First-principles data

r²SCAN+rVV10 with HSE06 band edges run on Cd3MgTe4 (space group P-43m, no. 215), Cd-on-Mg antisite defect (CdMg), in the growth environment that most promotes this defect finished: formation energy with Fermi level in mid gap = -0.02 eV